Computed values

PBE0-D3(BJ)/SMD//B3LYP-D4 gives the aqueous cleavage of the Si-O bond of Si(CH3)(OH)2-OSiH3 (a cluster model of a low-k organosilicate) by HF (6 further explicit waters, etchant at 1 mol/L, associative path) (remark: this method missed its lab check) a Gibbs energy of activation at 25 °C taken as the largest increase from the reactants or any preceding minimum of 62.3 kJ mol⁻¹ and a per-bond log10 TST rate (rate in s⁻¹) for 1 M etchant at T = 25 °C of 1.9.
r2SCAN-D4/SMD//B3LYP-D4 gives the Zn-S bond-breaking step in wet etching of ZnS (modeled by the Zn(OH)(H<sub>2</sub>O)<sub>2</sub>-SH cluster) by liquid water (3 further explicit waters, in pure water, hydrolysis) (remark: this method missed its lab check; the metal has fewer neighbors than in many solids, so may react far more easily than its film; the metal may hold too few waters; ωB97M-V's barriers on metals are below measured ones) a Gibbs energy of activation at 25 °C taken as the largest increase from the reactants or any preceding minimum of 63.7 kJ mol⁻¹ and a log10 of the pseudo-first-order Eyring rate constant per bond in s⁻¹ at 25 °C in pure water of 1.6.